Computed values

Crystal  Case  Theory  Remark  Peak cross-section of the O K-edge absorption (1st of 4 peaks) [Mb]  Peak cross-section of the O K-edge absorption (2nd of 4 peaks) [Mb]  Peak cross-section of the O K-edge absorption (3rd of 4 peaks) [Mb]  Peak cross-section of the O K-edge absorption (4th of 4 peaks) [Mb]
amorphous InGaZnO4 generated with a cooling rate of 3 K/ps  O atom (neighbours Zn at 1.96 Å (which has 4 O), In at 2.04 Å (4 O), In at 2.13 Å (6 O), Zn at 2.15 Å (3 O); 2.62 Å from the defect) at an O vacancy (charge 0; the missing O was bonded to 1 In, 1 Ga and 2 Zn; nearest metals Zn at 1.7 Å, Ga at 1.8 Å, Zn at 2.3 Å, In at 2.4 Å and Zn at 2.9 Å), broadening of 1 eV, energy axis shifted so the ZnO peak matches experiment  r2SCAN with a full core hole  not checked against measurements; a learned potential made the glass  0.97  0.82  0.56  0.36